Formula  Space group  System  Functional  Remark  Result
Cu4NiAl5  P4/mmm  -  HSE06 hybrid DFT  -  average DOS within approximately ±0.2 eV of the Fermi level 0.191 states/eV per atom
orthorhombic Ni1 Si3 Zr1  Cmmm  external pressure of 6 GPa  DFT-LDA  -  average DOS within approximately ±0.2 eV of the Fermi level 0.205 states/eV per atom
cubic Ag1 F6 K1 Na1 Rb1  F-43m  -  DFT-LDA  -  average DOS within approximately ±0.2 eV of the Fermi level 0.872 states/eV per atom
hexagonal ordered Zr1.5Ti1.5Ga  P-6m2  -  r2SCAN meta-GGA  doubtful: the average over energy may be far from the value at the Fermi level itself, and can even change the other way  average DOS within approximately ±0.2 eV of the Fermi level 0.776 states/eV per atom
PdNi2InSb  P3m1  +3% biaxial strain in the (0001) plane  WC  -  average DOS within approximately ±0.2 eV of the Fermi level 0.564 states/eV per atom
Pd2Se3  R-3  -  r2SCAN meta-GGA  -  average DOS within approximately ±0.2 eV of the Fermi level 0.491 states/eV per atom
cubic Ga1 Mn1 Pd2  Fm-3m  -  PBEsol+SOC  -  average DOS within approximately ±0.2 eV of the Fermi level 0.487 states/eV per atom; maximum atom-resolved spin moment 3.733 μ_B; magnitude of the largest atomic orbital magnetic moment 0.013 μ_B
orthorhombic Sb1 Sc2 Se1  Pmmn  -  DFT (PBEsol)  -  average DOS within approximately ±0.2 eV of the Fermi level 0.499 states/eV per atom; G_VRH 46.54 GPa; polycrystalline Young's modulus (Hill) 116.3 GPa; isotropic Poisson ratio (VRH) 0.250; speed of sound (longitudinal, polycrystalline) 5.101 km s⁻¹; vt (polycrystal) 2.946 km s⁻¹
rhombohedral As1 Te1 Y2  R-3m  -  DFT (PBEsol)  doubtful  average DOS within approximately ±0.2 eV of the Fermi level 0.371 states/eV per atom; Fermi velocity averaged over the Fermi surface 6.215 10⁵ m/s
CaScMg4Cu4  P-1  -  MS-PBEl  -  average DOS within approximately ±0.2 eV of the Fermi level 0.544 states/eV per atom
hexagonal Co2 Mo1 Pt3  P-6m2  -  AM05  -  average DOS within approximately ±0.2 eV of the Fermi level 1.079 states/eV per atom; spin polarization near the Fermi level -31.83 %; maximum atom-resolved spin moment 1.995 μ_B
Co4Ni5Pt  Amm2  +1.8% shear strain between [100] and [001]  HSE06 hybrid DFT  doubtful: the cells may be in different spin or electronic states, so their differences needn't come from the stated change  average DOS within approximately ±0.2 eV of the Fermi level 0.222 states/eV per atom; spin polarization near the Fermi level -5.48 %; maximum atom-resolved spin moment 2.272 μ_B